compound  space group  case  method  remark  result
N on O's site in amorphous Ga-Zn oxide (Ga:Zn = 1:5)  -  at an O site originally bonded to Zn at 1.82 Å, Zn at 2.05 Å, Zn at 2.12 Å, Zn at 2.18 Å  HSE06  a learned potential made the glass; not checked against measurements, and a related check on crystals missed; a single hole may be bound too weakly; one site in one model  E_c − ε(+1/0) 1.59 eV; E_c − ε(0/-1) 1.01 eV; ε(+1/0) − E_v 0.90 eV; ε(0/-1) − E_v 1.48 eV
a-HfO2 with an OH site density of 6.7 sites/nm²  -  reaction O-H* + Hf(MeCp)2Me(OMe) → O-Hf(MeCp)2Me* + MeOH (Hf(MeCp)2Me(OMe) = methoxo(methyl)bis(methylcyclopentadienyl)hafnium) at a full inhibitor layer of trimethoxy(propyl)silane (bound by Si(nPr)(OMe)3 + H* → SiC5H13O2* + CH4O; 2.5 per nm²), slab cell with a surface area of 1.19 nm²  r2SCAN+rVV10  not checked against measurements; a structure isn't fully relaxed; from a constrained structure, not a true saddle; one patch of a glass that a learned potential made  energy of the transition state with respect to the separated reactants 3.79 eV; barrier height measured from the adsorbed state 4.62 eV; increase in TS energy caused by the inhibitor, relative to the uninhibited surface, each at its best site 4.50 eV
defect pyrochlore SrHfO3  -  relaxed to zero stress  LDA  not checked against measurements; the defect-pyrochlore cell's phonons weren't tested  total energy with respect to the perovskite phase 1646.5 meV per formula unit
gas-phase reaction Se(tBu)2 → SeH(tBu) + Me2C=CH2  -  -  PBE0-D3(BJ)  -  imaginary frequency of the transition state (absolute value) 270 cm^-1; TS C-H bond distance (cleaving bond) 1.237 Å; TS Se-C bond distance (cleaving bond) 2.896 Å; TS Se-H bond distance (bond being made) 1.868 Å
Mo(321) with adsorbed SiF2  -  -  rev-vdW-DF2  -  ΔE_ZPE,ads 0.04 eV; q_ads (Bader) -0.63 e; ΔWF on adsorption, 1.11 nm² per adsorbate 0.34 eV; maximum harmonic vibrational wavenumber of the adsorbate 756 cm^-1
bulk solid CuCl2  C2/m  etch reaction CuCl2(s) + en(g) → CuCl2(en)(g) (en = ethylenediamine)  r2SCAN+rVV10  -  overall reaction energy per atom removed 0.08 eV
bare Ru(0001)  -  tetrakis(ethylmethylamido)hafnium adsorbed on a full inhibitor layer of trimethoxy(propyl)silane (bound by Si(nPr)(OMe)3 → SiC6H15O3* + ½ H2; 1.9 per nm²), 1.57 nm² cell  rev-vdW-DF2//r2SCAN+rVV10  not checked against measurements  energy of molecular adsorption, with negative values meaning bound -0.76 eV
H2 adsorbed on Al-terminated θ-CuAl2(001) precovered with 2.7 (Cp) per nm²  -  1.83 nm² cell  r2SCAN+rVV10//rev-vdW-DF2  the same calculation in rev-vdW-DF2 missed its lab check on clean surfaces; the clean surface's cell may differ in width  ΔΔE_ads vs. clean surface (positive = weaker binding) -0.01 eV
polar orthorhombic (Pca21) ZrO2 with Si on 6.25% of the cation sites  -  biaxially strained (-2%) (001) film, single Zr30Si2O64 SQS, coherent polarization reversal by exchange of the polar and nonpolar spacer layers  r2SCAN+rVV10  -  transition-state cell volume normalised by the number of cation sites 32.89 Å³; calculated band gap (at the transition state) 4.50 eV
β-silicon nitride  -  In dopant on a Si site, orientationally averaged, 1×10²⁰ cm⁻³ defects in the -3 charge state, In displaced on relaxation into an interstitial–vacancy-like pair, without phonon–carrier scattering  PBEsol (partly with r2SCAN force constants) + T-matrix and Boltzmann transport  the same calculation in r2SCAN missed its lab check on dopants that give free carriers; the defect's scattering is probably a little low; this method makes the pure crystal's conductivity far too high  phonon thermal conductivity at 300 K with defect-induced force-constant changes but no mass difference 70.5 W/(m K)
the reactant complex of the gas-phase reaction Ru(C2H5)Cp(CO)2 + HOSiH2OSiH2OH → Ru(OSiH2OSiH2OH)Cp(CO)2 + C2H6  -  singlet; second reactant: a molecular model of a pair of neighbouring silanols; surface modeled: silica  ωB97X-D3(BJ)  -  S − ΣS(free reactants) at 298 K, 1 bar -185.6 J/(mol K); Σq_Hirshfeld (atoms of reactant 1) 0.05 e
isolated neutral P–Cl diatomic system  -  ΔE = E_pair − ΣE_atom, lowest electronic state identified  scalar-relativistic r2SCAN  not checked against measurements  interatomic potential energy U(r) at r = 1 Å 72.65 eV; interatomic potential energy U(r) at r = 1.1 Å 45.57 eV; interatomic potential energy U(r) at r = 1.2 Å 27.19 eV; interatomic potential energy U(r) at r = 1.3 Å 15.18 eV; interatomic potential energy U(r) at r = 1.4 Å 7.507 eV; interatomic potential energy U(r) at r = 1.5 Å 2.700 eV
tetragonal (P42/nmc) HfO2 with Al on 6.25% of the cation sites and compensating vacancies on 1.56% of the O sites  -  clamped to the polar phase's (001) plane at -2% biaxial strain, in its own lowest orientation, one quasi-random Hf30Al2O63 cell  PBEsol  not checked against measurements; the tetragonal cell is distorted, and is tetragonal only on average  average high-frequency dielectric constant ε_∞ 5.02
gas-phase reaction ZnH(tBu) → Zn + isobutane  -  -  ωB97M-V//PBE0-D3(BJ)  not checked against measurements  ΔH(298 K) of reaction -60.8 kJ mol⁻¹; Gibbs energy change on reaction at 298 K and 1 bar -94 kJ mol⁻¹; Gibbs energy change on reaction at 500 K and 1 bar -116 kJ mol⁻¹; Gibbs energy change on reaction at 700 K and 1 bar -137 kJ mol⁻¹
adsorbate-free Si(001)-(2×1) strained biaxially by +3.0% in the surface plane  -  reaction AsH3(g) → AsH2* + H* (dissociative adsorption) at the two atoms of one dimer (bare Si and bare Si), lateral cell area of 2.51 nm²  rev-vdW-DF2//r2SCAN+rVV10  r2SCAN+rVV10 missed its lab check on barriers  ΔE‡ (from the adsorbed state) 0.50 eV; E_TS − E(separated reactants) -0.35 eV; reverse activation energy 2.00 eV
OH-terminated α-cristobalite SiO2(101) (4.9 single silanols/nm²)  -  etch step (*NH)3SiF + HF(g) → (*NH)2SiF2 + *NH2 (HF breaking the Si-N back bond; NH in place of three of the site's O neighbours), A = 1.63 nm² per surface cell  ωB97M-V//r2SCAN+rVV10  not checked against measurements  adsorption energy of the reactant in the initial state, negative when bound -0.62 eV; ΔE from the separated reactants to the product -0.52 eV; energy of reaction at the most stable site found, referenced to the separated reactants -0.67 eV